First-principles data

Ruddlesden-Popper barium orthoplumbate; r2SCAN+rVV10; surface energy of the lowest termination of (001): 0.766 J/m²
scheelite-type YVO4 (space group I41/a); r²SCAN; surface energy of the lowest termination of (001): 0.844 J/m²